Within DFT-PBEsol, a neutral V_Ga center in tetragonal Ga2NTi6 [P4/mmm, #123] (36-atom cell) is found to have a density of electronic states g(E) within roughly 0.4 eV on either side of the Fermi level of 1.023 states/eV per atom.